Simulation summary

[DFT-HSE06] NbTa4Ti2 [P-1], neutral Ta on the Nb site, 35-atom cell, from the pure elements (remark: doubtful: it includes the strain energy of another functional's geometry): E_f = 0.07 eV